Calculations on a Si vacancy with added H near the interface of nitrided SiO2 on 4H-SiC(11-20) (2.2 Å into the 4H-SiC from interface 1) with TASK (remark: one site in one model; shallow levels aren't counted; the passivant doesn't stay bonded at the defect; the defect moves or rebonds away from this site; includes a wider rearrangement of the stack; its rebonding leaves an atom further out short of a bond; its depth differs with its charge; a broken-symmetry spin state) yield a lowest-formation-energy charge state with the Fermi level at the valence band edge of 4H-SiC of 3 e and a stable charge state at the CBM of 4H-SiC of -3 e.

Calculations on interstitial H near the interface of Al2O3 on 4H-SiC(0001) (2.5 Å into the 4H-SiC from interface 2, the C face, (000-1), of 4H-SiC against Al2O3, bonded to 1 C + 1 Si at charge +1, bonded to 1 C at charge -1) with DFT-r2SCAN (remark: one site in one model; shallow levels aren't counted) yield a lowest-formation-energy charge state with the Fermi level at the valence band edge of 4H-SiC of 1 e and a stable charge state at the CBM of 4H-SiC of -1 e.